[r²SCAN] RbNa3Mg4F12 [Pmc21]: electronic permittivity = 1.96, lowest optical vibration = 55 cm⁻¹, highest vibration at Γ, with the longitudinal shift = 620 cm⁻¹, frequency of Na in step with its own copies = 166 cm⁻¹
[r²SCAN] K₂CuTaO₄ [P4/mmm]: electronic permittivity = 4.34, lowest optical vibration at Γ = 86 cm⁻¹, highest vibration at Γ, with the longitudinal shift = 847 cm⁻¹, mean frequency of the polar vibrations = 102 cm⁻¹
[r²SCAN] zircon-type YAsO₄ [I4₁/amd]: electronic permittivity = 3.34, lowest optical vibration at Γ = 92 cm⁻¹, highest vibration at Γ, with the longitudinal shift = 936 cm⁻¹
[r²SCAN] Pb₃ZrO₆ [R3]: electronic permittivity = 5.95, lowest optical vibration at Γ = 53 cm⁻¹, highest vibration at Γ, with the longitudinal shift = 712 cm⁻¹, mean frequency of the polar vibrations = 74 cm⁻¹
[r²SCAN] LiCaSb [F-43m]: electronic permittivity = 6.33
[r²SCAN] SrTeO₃ [P2₁/m]: electronic permittivity = 3.94, lowest optical vibration at Γ = -16 cm⁻¹, highest vibration at Γ, with the longitudinal shift = 768 cm⁻¹
[r²SCAN] Ba₇(CN₂)₃F₈ [C2/m]: electronic permittivity = 2.92, lowest optical vibration at Γ = 22 cm⁻¹, highest vibration at Γ, with the longitudinal shift = 2061 cm⁻¹
[r²SCAN] TlSbO₂ [C2/c]: electronic permittivity = 5.33
[r²SCAN] RbTaF6 [R-3]: electronic permittivity = 2.12, lowest optical vibration at Γ = 74 cm⁻¹, highest vibration at Γ, with the longitudinal shift = 686 cm⁻¹
[r²SCAN] MgIn2SiP4 [I-42m]: electronic permittivity = 8.62, lowest optical vibration at Γ = 84 cm⁻¹, highest vibration at Γ, with the longitudinal shift = 481 cm⁻¹
[r²SCAN] rutile TiO₂ [P4₂/mnm]: electronic permittivity = 7.00, lowest optical vibration at Γ = 75 cm⁻¹, highest vibration at Γ, with the longitudinal shift = 811 cm⁻¹, mean frequency of the polar vibrations = 85 cm⁻¹; vs experimental value: electronic permittivity = 7 (rutile, single crystal, direction not clearly stated)
[r²SCAN] ThSe₃ [P2₁/m]: electronic permittivity = 6.44
[r²SCAN] Na₅(HPO₄)(PO₄) [Pmn2₁]: electronic permittivity = 2.14, lowest optical vibration at Γ = 34 cm⁻¹, highest vibration at Γ, with the longitudinal shift = 3470 cm⁻¹, mean frequency of the polar vibrations = 110 cm⁻¹
[r²SCAN] K₂PdAs₂ [Cmcm]: electronic permittivity = 7.29, lowest optical vibration at Γ = 45 cm⁻¹, highest vibration at Γ, with the longitudinal shift = 287 cm⁻¹
[GGA-PBEsol] Na₃Li₄Zn₃Cl₁₃ [P6₃]: electronic permittivity = 2.68, lowest optical vibration at Γ = 32 cm⁻¹, highest vibration at Γ, with the longitudinal shift = 436 cm⁻¹, mean frequency of the polar vibrations = 97 cm⁻¹
[r²SCAN] BaMgB₂O₅ [C2]: electronic permittivity = 2.74
[r²SCAN] CdSb₂Se₄ [R-3m]: electronic permittivity = 16.91
[r²SCAN] ZnHfF6 [R-3]: electronic permittivity = 2.20, lowest optical vibration at Γ = 91 cm⁻¹, highest vibration at Γ, with the longitudinal shift = 651 cm⁻¹
[r²SCAN] BaBeSiO₄ [Cm]: electronic permittivity = 2.82, lowest optical vibration at Γ = 59 cm⁻¹, highest vibration at Γ, with the longitudinal shift = 1064 cm⁻¹
[r²SCAN] YCuS₂ [P2₁/c]: electronic permittivity = 8.47
[r²SCAN] K₇Na₃Cl₁₀ [Cmmm]: electronic permittivity = 2.29, lowest optical vibration = 21 cm⁻¹, highest vibration at Γ, with the longitudinal shift = 231 cm⁻¹, frequency of Na in step with its own copies = 95 cm⁻¹
[r²SCAN] pyrochlore WO₃: electronic permittivity = 5.34, lowest optical vibration at Γ = -174 cm⁻¹, highest vibration at Γ, with the longitudinal shift = 986 cm⁻¹; vs experimental value: WO3 (P21/c): electronic permittivity = 5 (300 K)
[r²SCAN] Y₂O₂Se [I4/mmm]: electronic permittivity = 5.52, lowest optical vibration at Γ = 53 cm⁻¹, highest vibration at Γ, with the longitudinal shift = 596 cm⁻¹
[r²SCAN] KCa(CO₃)F [P-6m2]: electronic permittivity = 2.33, lowest optical vibration at Γ = 122 cm⁻¹, highest vibration at Γ, with the longitudinal shift = 1556 cm⁻¹, mean frequency of the polar vibrations = 164 cm⁻¹
[r²SCAN] GeSi₂O₆ [P3₁]: electronic permittivity = 2.55, lowest optical vibration at Γ = 88 cm⁻¹, highest vibration at Γ, with the longitudinal shift = 1188 cm⁻¹
[r²SCAN] Rb₃TlF₆ [R-3]: electronic permittivity = 2.11, lowest optical vibration at Γ = 52 cm⁻¹, highest vibration at Γ, with the longitudinal shift = 454 cm⁻¹
[r²SCAN] half-Heusler TiIrSb [F-43m]: electronic permittivity = 16.12
[r²SCAN] TlCNO [Ima2]: electronic permittivity = 4.34
[GGA-PBE] LuTeCl [P2₁/m]: electronic permittivity = 4.42, lowest optical vibration at Γ = 39 cm⁻¹, highest vibration at Γ, with the longitudinal shift = 220 cm⁻¹
[r²SCAN] LuPO₄ [I4₁/a]: electronic permittivity = 3.46, lowest optical vibration at Γ = 119 cm⁻¹, highest vibration at Γ, with the longitudinal shift = 1142 cm⁻¹
[r²SCAN] GeAsSe [Amm2]: electronic permittivity = 9.06
[r²SCAN] RbPb₂IO₆ [R3]: electronic permittivity = 4.97